DFT results

When the (11-20) Co3Si2 surface (P-6m2, No. 187) (3.8 Å slab) is calculated with DFT-PBEsol, the nearest-neighbor distance averaged over all atoms is 2.279 angstrom, the separation of the film's two opposite outermost atomic planes is 2.259 angstrom and the shortest interatomic distance is 2.279 angstrom.

When the (11-20) Cd2SSe surface (P3m1, No. 156) (6.3 Å slab) is calculated with DFT-PBEsol, the electron affinity (EA) is 4.08 eV.

We ran DFT-r2SCAN on a neutral Hf antisite on the Bi site (Hf_Bi) in HfPdBi (I4mm, No. 107) (supercell size: 27 atoms, reference: pure elements) and found that its formation energy E_f is -0.68 eV.

When Mg2TiGeO6 (R3, No. 146) is calculated with DFT-PBE, the calculated largest spacing between adjacent energy levels near the Fermi level is 3.159 eV and the calculated energy gap between occupied and unoccupied states is 3.159 eV.

We ran B3LYP on LiAg4Cl5 (P-1, No. 2) and found that its calculated band gap is 3.21 eV.

When the (0001) 4H-Ge surface (P63/mmc, No. 194) (d_slab = 6.6 Å, hydrogen termination) is calculated with DFT-PBE (remark: doubtful: it includes the strain energy of another functional's geometry), the surface energy γ relative to the bulk crystal and gas-phase H2 is 0.273 J m⁻².

When AlIn2F9 (P-3m1, No. 164) is calculated with DFT-PBEsol, the G_Hill is 42.93 GPa, the polycrystalline Young's modulus (Hill) is 113.1 GPa, the maximum phonon frequency at Γ (simulation cell) is 677.4 cm^-1, the isotropic Poisson ratio (VRH) is 0.317, the speed of sound (longitudinal, polycrystalline) is 6.496 km s⁻¹ and the aggregate shear-wave velocity VS is 3.363 km s⁻¹.

When the (100) InAlN2 surface (Pna21, No. 33) (14.3 Å slab) is calculated with DFT (LDA) (remark: doubtful: it includes the strain energy of another functional's geometry), the γ_surf is 2.00 J m⁻².

We ran DFT-PBEsol on the (0001) corundum-type In2O3 surface (12.3 Å slab) and found that its electron affinity (EA) is 5.42 eV. As measured, In2O3 (Ia-3) has an electron affinity of 4.5 eV.

We ran DFT-PBEsol on a Co substitutional on Ti (Co_Ti) in NiAs-type TiAs (-0.8% biaxial strain in the (0001) plane, 1/18 doping) and found that its energy of substitution is 2.06 eV.

When CuAu-ordered InGaP2 is calculated with PET-MAD-S 1.6+D3(BJ) (machine-learned potential), the volume is 22.5 A^3/atom.

When the (010) surface of PtAuSn8 (C222) (17.6 Å film) is calculated with PET-MAD-S 1.6 (machine-learned potential), the γ_surf is 0.40 J m⁻².

When fcc Ag is calculated with DFT-PBE, the length of lattice vector a is 4.149 angstrom. In the lab, it shows a = 4.09 Å (fcc).

We ran DFT-PBE on bcc Na and found that its bulk modulus B is 10 GPa. When it is measured, the bulk modulus is 6.967 GPa (bcc, 298 K, annealed).

When Ag8Br2SI5 (P3m1, No. 156) (dopants far apart) is calculated with DFT-PBE (remark: doubtful: it includes the strain energy of another functional's geometry), the pairwise interaction energy ΔE_int (positive = repulsive) is -0.073 eV.

When TaZrS4 (P2/m, No. 10) is calculated with DFT (LDA) (remark: doubtful: it includes the strain energy of another functional's geometry), the ΔEf is -1.44 eV per atom.